Computed values

Formula & Symmetry & Theory & Theoretical least direct gap [eV] \\
\hline
Ba(ClO$_{3}$)$_{2}$ & Fdd2 & r²SCAN & 5.98 \\